Task: estimate the HSE06-D3(BJ)//r2SCAN+rVV10 result for the reaction NH3(g) → NH2* + H* (dissociative adsorption) at two neighbouring rebonded atoms at a step's foot (bare Si and bare Si) on clean Si(001)-2×1 with rebonded SB steps (4.73 nm² cell) (remark: r2SCAN+rVV10 missed its lab check on barriers; its electronic state is in doubt; other bonds change too; the steps were kept buckled, though a level form with spins is lower in some methods).
Answer: activation energy from the adsorbed state 0.78 eV, ETS relative to separated reactants -0.95 eV and reverse barrier 1.53 eV